First-principles data

La8PdTa7O31F in P1 was studied in r2SCANh, where its E_form equals -3.4 eV atom⁻¹.
Within r2SCAN, La11Al12O35 in Amm2 is found to have a magnetization M of 0.0 Bohr magnetons per atom.
Within r2SCAN, Zn2Ge3O8(111) in Cc is found to have a surface formation energy of 1.0 J m⁻².
Within r2SCAN, Sr4NiPd3B4N4 in P-42m is found to have a magnetization M of 0.0 Bohr magnetons per atom.
Within r2SCAN, beta1-NiZn is found to have an elastic shear modulus of 70.4 GPa and an elastic modulus (E) of 186 GPa.
Within r2SCAN, vanadium diarsenide(213) in I4/mcm is found to have a surface formation energy of 0.9 J m⁻².
H_{i} in calcium metaniobate in P2_1/c was studied in the study of a defect (r2SCAN, against HSE06's band edges, with one trapped carrier's self-interaction removed), where its defect formation energy at mid-gap under the most favorable growth conditions equals -0.24 eV.
Hf7Ni8Sn4Sb4 in I-4m2 was studied in r2SCAN+rVV10, where its elastic shear modulus equals 79 GPa and its elastic modulus (E) equals 197 GPa.
Within r2SCAN, SrBiO3 in P2_1/c is found to have a mass per unit volume of 7.38 g/cc, an energy above the lowest-energy combination of other phases of -4 meV atom⁻¹ and an E_coh per atom of 4.49 eV atom⁻¹.
SrSc2S4 in Cmcm was studied in HSE06, where its calculated smallest direct band-gap energy E_g,dir equals 2.22 eV and its calculated fundamental gap including spin–orbit effects equals 1.77 eV.
BaGaSbO in P6_3mc was studied in the study of doping limits (r2SCAN+rVV10, against HSE06's band edges), where its p-type doping limit above the VBM equals -0.54 eV and its n-type pinning energy below the CBM equals -0.15 eV.
The (0001) surface of NaMoAs2 in P-6m2 was studied in r2SCAN+rVV10, where its E_vac − E_F equals 2.1 eV.